DFT results

At the hybrid DFT (HSE06) level, Hf on Zr's site next to N on O's site in monoclinic ZrO2 (space group P21/c) (charge +2, spin 1/2, on the O site with 3 Zr at a mean 2.09 Å, about C1 symmetry, nucleus: O with 3 Zr at 2.07 to 2.17 Å, 2.63 Å from the atom with the most spin) shows a smallest-magnitude principal value of the ¹⁷O hyperfine tensor of 0.19 MHz, an intermediate-magnitude principal value of the ¹⁷O hyperfine tensor of -0.21 MHz, a principal component of A(¹⁷O) with the largest absolute value of -14.3 MHz and a core-polarization contribution to the ¹⁷O isotropic hyperfine coupling constant of 3.80 MHz.